{"compound": "amorphous InGaZnO4 (cooled at 270 K/ps)", "system": "O atom (neighbours Ga at 1.87 Å (which has 4 O), Ga at 1.88 Å (4 O), In at 2.13 Å (4 O)), defect-free, quenched sample 1", "method": "r2SCAN", "remark": "not checked against measurements; a learned potential made the glass", "initial-state contribution to the O 1s binding energy shift from the average over O atoms in the defect-free film [eV]": 0.64}